First-principles data

Crystal, Symmetry, Method, Volume [Å³/atom]
tetragonal PbMgSSe, P4/mmm, GGA-PBE, 24.8